Formula	Symmetry	System	measured	Theory	Result
Mo3 Nb1 S2 Se6	P3m1	-	-	r2SCAN+D3(BJ)	density 6.315 g/cm3; mean nearest-neighbour (NN) spacing 2.504 Å; a-axis lattice constant 3.305 Å; unit cell dimension c 25.53 Å; avg. NN distance at the Nb site (6 neighbors) 2.566 Å
O3 S1	R-3c	-	O3 S1 (gamma, Pna21): density = 2290 kg/m³ (263 K)	r2SCAN	density 4.322 g/cm3; mean nearest-neighbour (NN) spacing 1.671 Å; a-axis lattice constant 4.336 Å; unit cell dimension c 11.33 Å; avg. NN distance at the S site (6 neighbors) 1.671 Å
Ga2 Se2 Te1	R3m	-	-	r2SCAN+rVV10	density 5.989 g/cm3; mean nearest-neighbour (NN) spacing 2.620 Å; a-axis lattice constant 3.766 Å; unit cell dimension c 28.78 Å; avg. NN distance at the Ga site (6 neighbors) 2.686 Å
Ta-Nb compound TaNb7	Immm	-	-	r2SCAN	density 9.575 g/cm3; mean nearest-neighbour (NN) spacing 2.854 Å; a-axis lattice constant 3.303 Å; b-axis lattice constant 4.670 Å; unit cell dimension c 18.69 Å; first-shell ⟨d⟩ at the Nb site 2.938 Å
cesium nickel sulfide (CsNiS2)	Immm	-	-	r2SCAN	density 3.830 g/cm3; mean nearest-neighbour (NN) spacing 2.477 Å; a-axis lattice constant 5.527 Å; b-axis lattice constant 6.984 Å; unit cell dimension c 11.49 Å; avg. NN distance at the Ni site (4 neighbors) 2.150 Å
scandium titanium nitride (Sc3Ti2N4)	R-3m	-	-	r2SCAN	density 4.479 g/cm3; mean nearest-neighbour (NN) spacing 2.164 Å; a-axis lattice constant 3.099 Å; unit cell dimension c 38.33 Å; avg. NN distance at the Ti site (6 neighbors) 2.155 Å
PbSnZn2Te4	C2/m	-	-	r2SCAN	density 7.126 g/cm3; mean nearest-neighbour (NN) spacing 2.967 Å; a-axis lattice constant 14.41 Å; b-axis lattice constant 4.276 Å; unit cell dimension c 7.421 Å; cell angle beta (conventional cell) 99.72 degrees
Co-Ag-Au compound CoAgAu5	R3m	ferromagnetic (11-20) planes stacked antiferromagnetically	-	PBEsol	density 16.92 g/cm3; mean nearest-neighbour (NN) spacing 2.742 Å